Calculated properties

Formula & Functional & Work of separation (WoS) [J/m2] & Smallest cross-interface atomic separation [angstrom] & Interface dipole [eV] \\
\hline
Pmc2$_1$ AlGaN$_2$(010) [wurtzite (10-10)] on top of P2/c NiWO$_4$(010) & r²SCAN+rVV10 & 1.93 & 1.98 & 0.503 \\